Simulation summary

1. Pb₂BiLa₃Sn₂O₁₂ (R3): MACE-MPA-0+D3(BJ) (machine-learned potential) (remark: doubtful: the cell and its end members may not have kept one structure) energy of mixing ΔE_mix (reference states: SnBi₂PbO₆ and SnLa₂PbO₆, both in space group R3) 4.636 meV atom⁻¹